Calculated properties

At the PBEsol+SOC level, orthorhombic Mn4CN (Fdd2, #43) shows a net magnetization of 1.41 μB per atom.